According to GGA-PBEsol, half-Heusler LuNiBi ((001)-plane biaxial strain: -1.5%, cell clamped out of plane) has a min. optical phonon freq. at Γ (imag. as negative) of 134.2 cm-1.

At the GGA-PBEsol level, tetragonal ordered Sc₀.₂₅Ga₀.₂₅Al₀.₅N (P4̄2m) (+1.6% biaxial strain parallel to (001)) shows a min. optical phonon freq. at Γ (imag. as negative) of 203.5 cm-1 and a mean electronic dielectric constant ε∞ of 5.737.

At the SevenNet-l3i5 (machine-learned potential) level, monoclinic ordered Rb₃In₀.₅Al₀.₅O₃ (Cm) shows a min. optical phonon freq. at Γ (imag. as negative) of 27.50 cm-1.

At the r²SCAN level, hexagonal LaH₂F (P6/mmm) (under uniaxial strain of -2% in the [112̄0] direction) shows a min. optical phonon freq. at Γ (imag. as negative) of 56.49 cm-1 and a mean electronic dielectric constant ε∞ of 3.571.

According to PET-OMat-S (machine-learned potential), tetragonal RbZn₄As₃ (P4/mmm) has a min. optical phonon freq. at Γ (imag. as negative) of 41.24 cm-1.

At the SevenNet-l3i5 (machine-learned potential) level, tetragonal ordered PbHf₀.₅Zr₀.₅O₃ (P4/mmm) shows a min. optical phonon freq. at Γ (imag. as negative) of -124.5 cm-1.

At the SevenNet-0 (machine-learned potential) level, tetragonal HfSn₃O₆ (P4/mmm) shows a min. optical phonon freq. at Γ (imag. as negative) of -176.8 cm-1.

According to GGA-PBEsol, monoclinic SnCO₄ (C2/m) has a min. optical phonon freq. at Γ (imag. as negative) of -296.6 cm-1.

According to SevenNet-l3i5 (machine-learned potential), rhombohedral ordered Mg₀.₂Zn₀.₈S (R3m) has a min. optical phonon freq. at Γ (imag. as negative) of 43.64 cm-1.

According to Stillinger-Weber (force field), tetragonal ordered Cd₀.₅Zn₀.₅S (P4̄m2) (under uniaxial strain of -3% in the [100] direction) has a min. optical phonon freq. at Γ (imag. as negative) of 131.0 cm-1.

At the PET-MAD-S 1.6 (machine-learned potential) level, rock-salt HfC (Fm-3m) (+2% uniaxial strain along [001], other dimensions held) shows a min. optical phonon freq. at Γ (imag. as negative) of 349.4 cm-1.

At the PET-OMat-S (machine-learned potential) level, cubic GdScIr₄ (F4̄3m) shows a min. optical phonon freq. at Γ (imag. as negative) of 14.12 cm-1.